Calculated properties

Crystal; Space group; Method; Theoretical density [g/cc]; Energy relative to competing phases [meV atom⁻¹]; Cohesive energy [eV/atom]; DOS at the Fermi level [per eV per atom]
tetragonal B2 Mo2 Si1; I-4m2; r2SCAN meta-GGA; 7.52; 102; 6.05; 0.46